{"formula": "Y2RhIrGa4", "sg": "Amm2", "xc": "r²SCAN", "average volume of yttrium atoms by Bader partitioning [Å³]": 15.1, "average volume of rhodium atoms by Bader partitioning [Å³]": 21.8, "average volume of iridium atoms by Bader partitioning [Å³]": 24.6, "average volume of gallium atoms by Bader partitioning [Å³]": 17.2}
{"formula": "MnNb2O6", "sg": "C2/m", "xc": "r2SCAN+U", "unsigned quadrupole coupling constant (QCC) of Nb [MHz]": 47.5, "highest NQR transition frequency for Nb [MHz]": 7.59}
{"formula": "Y5Si3N9", "sg": "Cmce", "xc": "r²SCAN", "conduction-band effective mass [m0]": 1.50}
{"formula": "Ba3Mo2O2(PO4)4", "sg": "P-1", "xc": "r2SCAN+U", "band gap pressure coefficient [meV/GPa]": -13.9, "calculated band gap volume deformation potential [eV]": 0.65, "calculated volume deformation potential of the minimum direct band gap [eV]": 0.59, "slope of ln(magnetic moment) vs. ln(volume)": 0.07, "bulk modulus −V(∂P/∂V) [GPa]": 46.8}
{"formula": "Mg4ZnSn", "sg": "R-3m", "xc": "r²SCAN", "Mg–Zn nearest-neighbor distance [Å]": 2.76, "Mg–Sn nearest-neighbor distance [Å]": 2.90}
{"formula": "FrPoF6", "sg": "R-3m", "xc": "r²SCAN", "me* in the ab plane [m0]": 1.1, "electron effective mass along the c axis [m0]": 1.7}
{"formula": "Ba3PbV4O14", "sg": "P-1", "xc": "r²SCAN", "V–O nearest-neighbor distance [Å]": 1.65, "Pb–O nearest-neighbor distance [Å]": 2.33, "Ba–O nearest-neighbor distance [Å]": 2.69}
{"formula": "CsAgF2", "sg": "Cmcm", "xc": "r²SCAN", "main component Vzz of the EFG tensor at Cs [×10²¹ V/m²]": 3.02, "electric field gradient asymmetry η at the cesium nucleus": 0.25, "unsigned quadrupole coupling constant (QCC) of Cs [MHz]": 0.251, "highest NQR transition frequency for Cs [MHz]": 0.053, "main component Vzz of the EFG tensor at Ag [×10²¹ V/m²]": 5.93, "electric field gradient asymmetry η at the silver nucleus": 0.69}
{"formula": "Sc11Pt4Al9", "sg": "Cmmm", "xc": "r²SCAN", "Sc 3d PDOS at EF (states/eV/Sc atom)": 0.60, "Pt 5d PDOS at EF (states/eV/Pt atom)": 0.12, "Al 3p PDOS at EF (states/eV/Al atom)": 0.22}
{"formula": "V6W5Mo", "sg": "Immm", "xc": "r²SCAN", "formation energy from the elements [eV atom⁻¹]": -0.1}
{"formula": "Ca2MgNiGa6", "sg": "P-3m1", "xc": "r²SCAN", "main component Vzz of the EFG tensor at Ca [×10²¹ V/m²]": -0.74, "electric field gradient asymmetry η at the calcium nucleus": 0.00, "unsigned quadrupole coupling constant (QCC) of Ca [MHz]": 0.728, "highest NQR transition frequency for Ca [MHz]": 0.156, "main component Vzz of the EFG tensor at Mg [×10²¹ V/m²]": -0.82, "electric field gradient asymmetry η at the magnesium nucleus": 0.00}
{"formula": "MgIn2Ga", "sg": "P4/mmm", "xc": "r²SCAN", "lightness (L*)": 95, "redness (a*)": -1, "color parameter b*": 0.00, "C* (CIELAB color)": 1}
{"formula": "La3RuPt2", "sg": "P4/mmm", "xc": "r²SCAN", "occupation n_5d per Pt atom": 9.0, "occupied Pt 5d band center relative to the Fermi level [eV]": -3.32}
{"formula": "Rb2NiPd2S4", "sg": "Fmmm", "xc": "HSE", "calculated smallest direct gap [eV]": 2.25, "bandgap calculated with spin–orbit coupling (SOC) [eV]": 2.03}
{"formula": "SnNbTe2", "sg": "P-6m2", "xc": "r2SCAN+rVV10", "reflectance trough wavelength [nm]": 420, "reflectivity at the bottom of the spectral dip [%]": 39}
{"formula": "Na2UO3", "sg": "C2/m", "xc": "HSE", "largest absolute integrated magnetization in any U atomic sphere [μ_B]": 1.67}
{"formula": "NaBaYBr6", "sg": "P-31c", "xc": "r2SCAN+rVV10", "energy above the hull (EAH) [meV/atom]": 39, "cohesive energy per atom [eV atom⁻¹]": 4.00, "calculated density [g/cc]": 3.80}
{"formula": "La2CuScS5", "sg": "Cmc21", "xc": "r2SCAN + SOC", "r²SCAN bandgap including SOC [eV]": 0.43}
{"formula": "BaCu(TeO3)2", "sg": "C2/c", "xc": "r²SCAN", "bulk elastic modulus [GPa]": 41}
{"formula": "Y5Pd2Pt", "sg": "I4/mcm", "xc": "r²SCAN", "average Bader charge of Y [e]": 1.43, "average Bader charge of Pd [e]": -2.03, "average Bader charge of Pt [e]": -3.07}
{"formula": "La2P4O13", "sg": "C2/c", "xc": "r2SCAN + SOC", "r²SCAN bandgap including SOC [eV]": 5.43}
{"formula": "Cs2PbNp3S8", "sg": "R3m", "xc": "r2SCAN+rVV10", "occupation n_5f per Np atom": 3.9, "band center ε_5f − E_VBM of occupied Np states [eV]": -0.75, "occupation n_3p per S atom": 4.6, "band center ε_3p − E_VBM of occupied S states [eV]": -1.95}
{"formula": "CZGSe", "sg": "I-4", "xc": "GW (G0W0@r2SCAN)", "spectral weight of the quasiparticle peak at the VBM": 0.67, "Z_CBM": 0.72}
{"formula": "Ba2RuIrO6", "sg": "R-3m", "xc": "r²SCAN", "average Bader charge of Ba [e]": 1.62, "average Bader charge of Ru [e]": 1.84, "average Bader charge of Ir [e]": 1.62, "average Bader charge of O [e]": -1.12}